DFT results

Q: What does r²SCAN+rVV10 give for In2SnO4 (P21/c)?
A: The theoretical density is 6.08 g/cm³, the energy above the convex hull of competing phases is 164 meV atom⁻¹ and the atomisation energy per atom is 4.50 eV per atom.